Within hybrid DFT (HSE06), the Vac_Zn–H_i pair in B4 zinc monoxide (charge +1, spin 1, about Cs symmetry, nucleus: Zn with 4 O at 1.94 to 2.01 Å, 2.01 Å from the atom with the most spin, mean of 2 alike, the higher in isotropic coupling's size of 2 such) (remark: the isotropic part lacks core polarization) is found to have an isotropic hyperfine coupling constant of ⁶⁷Zn of -9.52 MHz and a ⁶⁷Zn anisotropic hyperfine constant b (A∥ = a + 2b) of -0.92 MHz.